Computed values

Task: estimate the r2SCAN result for the point defect V_{Se}× in In₅As₃Se₃ in Pmm2 (under selenium-rich conditions).
Answer: formation energy 1.45 eV

Q: What does r2SCAN+rVV10 give for Ag3TeS in P-1?
A: The cell volume per atom is 21.8 Å3/atom.

Task: estimate the r2SCAN+rVV10 result for Li₂BaBi₂ in P4/nmm.
Answer: cell volume per atom 27.8 Å3/atom

Q: What does r2SCAN give for Ba₃GeO₄ in Pmn2₁?
A: The crystallographic density Dx is 5.58 g/cm3, the ΔE vs. competing phases is 127 meV per atom and the E_coh per atom is 5.13 eV per atom.

Task: estimate the r2SCAN+rVV10 result for Sc3Cu2Ga in P-3m1.
Answer: bulk modulus B0 95 GPa

Task: estimate the r2SCAN result for CuPdAsSe2 in P21/c.
Answer: bulk modulus B0 45 GPa

Q: What does r2SCAN give for RhB in P63/mmc?
A: The bulk modulus B0 is 295 GPa.

Task: estimate the r2SCAN+rVV10 result for AgSbTe in Pnma.
Answer: cell volume per atom 32.6 Å3/atom

Q: What does r2SCAN give for MgZn4Se5 in I-4?
A: The cell volume per atom is 23.4 Å3/atom.

Task: estimate the HSE06 result for Ba8W7MoN24 in P1.
Answer: cell volume per atom 16.8 Å3/atom

Task: estimate the r2SCAN result for an Al₃₂Sb₁₆P₁₅N(211) slab in I4̄.
Answer: specific surface energy 0.87 J/m^2

Q: What does HSE06 give for Si3Te2Se in P-3m1?
A: The calculated energy gap is 0.00 eV.